crystal & space group & case & method & remark & Si-29 contact hyperfine constant [MHz] & ²⁹Si dipolar hyperfine coupling T (A∥ = a_iso + 2T) [MHz] \\
\hline
silicon (Si) & - & complex formed by an interstitial H atom and a single vacancy (H_{i}–V_{Si}), charge -1, spin 1, about C3v symmetry, nucleus: Si with 3 Si at 2.34 to 2.37 Å, with the most spin, mean of 3 alike & PBEsol on HSE06 geometries & the ground state is unsure; the isotropic part lacks core polarization & -190 & -14.4 \\
4H-SiC & P63mc & F on C's site, 4H polytype, charge +2, spin 1/2, on the quasi-cubic site of C, about Cs symmetry, nucleus: Si with 4 C at 1.88 to 1.89 Å, 3.14 Å from the atom with the most spin & PBEsol on HSE06 geometries & this charge is never the stable one; the isotropic part lacks core polarization & -104 & -1.24 \\